Calculated properties

With r2SCAN+rVV10, we obtain for hafnium tungstate (HfW2O8) in C2/c a volume of 12.6 Å³ per atom. Calculations on GaTa3O9 in Pmma with r2SCAN yield a volume of 12.1 Å³ per atom.